Calculated properties

DFT (PBEsol) run on CdPb3O4, nanosheet, +0.8% in-plane biaxial strain finished: VBM depth below vacuum = 3.98 eV
optB88-vdW run on CuAlTe2 (copper aluminum telluride), nanosheet, in-plane uniaxial ε = +6%, ⊥ shortest lattice translation, other dimensions kept constant finished: VBM depth below vacuum = 4.59 eV
revPBE run on Sn3Se5S, nanosheet, +1% in-plane biaxial strain (remark: doubtful) finished: VBM depth below vacuum = 6.22 eV
HSEsol run on Sb2SeTe2, sheet (remark: doubtful) finished: VBM depth below vacuum = 5.41 eV
DFT (PBE) run on Be2SnSe6O, nanosheet finished: VBM depth below vacuum = 5.94 eV
DFT (PBE) run on MnBiSbTe4, nanosheet, +2.4% in-plane biaxial strain finished: VBM depth below vacuum = 4.75 eV
HSEsol run on GaTe (gallium(II) telluride), nanosheet, lattice fixed to that of GaSe finished: VBM depth below vacuum = 4.79 eV
HSE06 hybrid DFT run on BaPbSn2F8, nanosheet, +1.5% in-plane biaxial strain finished: VBM depth below vacuum = 6.78 eV
DFT (PBEsol) run on SnBi2Te4, sheet, on the lattice of GeBi2Te4 finished: VBM depth below vacuum = 4.85 eV
r2SCAN meta-GGA run on Bi2Se3 (bismuth triselenide), nanosheet finished: VBM depth below vacuum = 6.25 eV
RPBE run on Ba3ICl5, sheet, on the lattice of Pb3ICl5 (remark: doubtful) finished: VBM depth below vacuum = 7.16 eV
r2SCAN meta-GGA run on WSe2 (tungsten diselenide), nanosheet (remark: doubtful: the k-points may have missed a band edge, or a crossing of bands) finished: VBM depth below vacuum = 5.10 eV
rSCAN run on SnO (stannous oxide), nanosheet finished: VBM depth below vacuum = 5.86 eV
r2SCAN meta-GGA run on BiVBr6, nanosheet, uniaxially strained by +3% along a shortest lattice vector finished: VBM depth below vacuum = 6.55 eV
DFT (PBE) run on Sc2Sb2SeS2Te3, sheet finished: VBM depth below vacuum = 5.37 eV
HSE06 hybrid DFT run on MnI2 (manganese diiodide), nanosheet, uniaxially strained by +2% along a shortest lattice vector finished: VBM depth below vacuum = 6.46 eV